{"compound": "low-density a-InGaZnO4 (ρ = 5.24 g/cm³)", "system": "Ga atom (with a share of the trapped electrons; neighbours O at 1.87, 1.91 and 1.98 Å; nearest metal In at 2.70 Å; 1.52 Å from the defect) at an O vacancy (charge 0; the missing O was bonded to 1 In, 1 Ga and 1 Zn; nearest metals Ga at 1.5 Å, In at 1.9 Å, Zn at 3.0 Å, Zn at 3.4 Å and Zn at 3.7 Å)", "method": "r2SCAN", "remark": "not checked against measurements; a learned potential made the glass; with the core hole its sign may differ", "initial-state Ga 1s binding-energy shift (relative to its element's mean in the defect-free film) [eV]": 0.36, "initial-state Ga 1s binding-energy shift (relative to the same atom without the defect) [eV]": 0.31}